1. PtSSe (R-3m), 2D sheet, 4 layers: HSE06+D3 mean nearest-neighbour (NN) spacing 2.422 Å, out-of-plane distance between the outermost atoms 19.10 Å, mean interlayer distance 5.537 Å
2. ordered Ge0.375Sn0.375Si0.25 (Cm): PBEsol (remark: doubtful: the gap is so narrow that the bands may be crossed or inverted) theoretical bandgap 0.04 eV
3. Rh2NiZn3 (P-3m1), Ga substituting for Zn (next to 1 Ni, 7 Rh and 6 Zn), 1 in 18: HSE06 electronic DOS in a window of about ±0.4 eV centered on the Fermi energy 0.263 states/eV per atom
4. ScHCl (R-3m), 2D sheet, 3 layers: rVV10 electronic DOS in a window of about ±0.2 eV centered on the Fermi energy 0.223 states/eV per atom
5. ordered Cs0.75Rb0.25Br (I4/mmm), potassium on the rubidium site, 1 in 5: PBE0 theoretical largest energy gap near the Fermi level 6.107 eV, theoretical gap between the highest occupied and lowest unoccupied levels 6.107 eV
6. SrTiSi2O7 (Cmcm), Sn substituting for Si, 1 in 8: HSE06 (remark: doubtful: a label or description may not fit the structure that was computed) average bond length at the dopant site (4 nearest neighbors) 1.951 Å
7. InGaCrAlO6 (R3): r2SCAN ΔHf -2.36 eV per atom
8. Hf2TiCrC4 (C2/m): MACE-MPA-0 (machine-learned potential) G_VRH 173.1 GPa, Young's modulus E in the Hill approximation 419.7 GPa, isotropic Poisson ratio (VRH) 0.212, longitudinal wave speed cL in a polycrystal 7.005 km s⁻¹, speed of sound (shear waves, polycrystal) 4.234 km s⁻¹, elastic Debye temperature θD 629.4 K